1. bixbyite diindium trioxide (space group Ia$\bar{3}$, cubic), bismuth-for-indium substitution (Bi$_\text{In}$), at the 24d position, 6 × O at ⟨d⟩ = 2.19 Å: HSE06 (remark: a charge may not be stable) FWHM at 300 K of the luminescence from hole capture by a centre of charge +1 0.63 eV
2. B-Ta2O5 (space group C2/c), Pb on Ta's site: HSE06 (remark: not checked against measurements) 300 K emission peak width (FWHM) for capture of a CBM electron by the 0 charge state 0.74 eV
3. BN (space group F-43m), H on N's site: HSE06 FWHM at 300 K of the luminescence from hole capture by a centre of charge +1 0.95 eV
4. Al$_{7}$BN$_{8}$ (space group Cm, monoclinic), tantalum-for-aluminum substitution (Ta$_\text{Al}$), ordered alloy, Wyckoff position 4b, coordinated by 4 N at an average distance of 1.90 Å: DD-RSH-CAM FWHM at 300 K of the luminescence from hole capture by a centre of charge +1 0.79 eV
5. 2H-moly disulfide, fluorine-for-sulfur substitution (F$_\text{S}$): DD-RSH-CAM (remark: this method missed its lab check on levels) 300 K emission peak width (FWHM) for capture of a CBM electron by the +1 charge state 0.33 eV
6. monoclinic ZrO2 (space group P21/c), Fe on Zr's site: DD-RSH-CAM (remark: this method missed its lab check on levels) FWHM at 300 K of the luminescence from hole capture by a centre of charge -2 0.70 eV
7. calcium difluoride (space group Fm$\bar{3}$m, cubic), hafnium-for-calcium substitution (Hf$_\text{Ca}$): DD-RSH-CAM FWHM at 300 K of the luminescence from hole capture by a centre of charge +1 0.81 eV
8. ZnTe (space group F-43m), As on Zn's site: HSE06 (remark: a charge may not be stable) FWHM at 300 K of the luminescence from hole capture by a centre of charge 0 0.46 eV